Calculated properties

MoCl5 adsorbed on Ir(111), with a quarter layer of O in fcc hollows (2×2), coverage 0.98 per nm², intact by rev-vdW-DF2 (remark: not checked against measurements; at best metastable, as a reacted form is lower in r2SCAN+rVV10; a bond of the surface opens) -> binding energy to the surface (negative if bound) -3.03 eV